O3 Rb2 Sn2 (No. 166) | HSE | calculated Eg (direct) 1.64 eV | calculated fundamental gap including spin–orbit effects 1.55 eV
Ge1 Mg2 N4 Sn1 (No. 82) | HSE | calculated Eg (direct) 2.96 eV
Cl4 I2 La1 Y1 (No. 5) | HSE | calculated Eg (direct) 4.84 eV | crystal density 3.01 g/cm3 | decomposition energy (negative if stable) 34 meV/atom
thortveitite (scandium disilicate) (No. 12) | HSE | calculated Eg (direct) 6.58 eV
Ba3 Sb3 Sc1 (No. 64) | HSE | calculated Eg (direct) 1.34 eV | calculated fundamental gap including spin–orbit effects 1.26 eV
Co1 Mn1 O6 Y2 (No. 8) | HSE | calculated Eg (direct) 2.57 eV | crystal density 5.15 g/cm3 | decomposition energy (negative if stable) 53 meV/atom
K2ZrO3 (C2/m) | HSE | calculated Eg (direct) 5.80 eV | calculated fundamental gap including spin–orbit effects 5.67 eV
lithium strontium orthosilicate (No. 152) | HSE | calculated Eg (direct) 6.69 eV | crystal density 3.56 g/cm3 | decomposition energy (negative if stable) -23 meV/atom